Computed values

Compound  Case  Functional  Remark  Maximum normal stress in a first-principles tensile test [GPa]
H_i at the Σ5 (310)[001] STGB in fcc Cu  40-site bicrystal (narrowest width 3.6 Å, GBs 12 Å apart) with one H per 0.20 nm² of GB, stretched normal to the GB plane at 0 K with the lateral cell vectors frozen  PBEsol  not checked against measurements; usually a few % past an instability  17.2